DFT results

RuAl (Pm-3m), step along [1-11] on the (110) surface, unreconstructed, one layer high / RPBE on rescaled PBEsol geometries (remark: not checked against measurements; not resolved from the numerical error) / prefactor A of the repulsive energy per unit length A/w² between steps a distance w apart -67 meV Å
Rh (Fm-3m), close-packed A-step edge (square microfacet) on the (111) face, 1 ML high, unreconstructed / r2SCAN+rVV10 on rescaled PBEsol geometries (remark: not checked against measurements; run without spin, though a magnetic state lies lower; not resolved from the numerical error) / prefactor A of the repulsive energy per unit length A/w² between steps a distance w apart 144 meV Å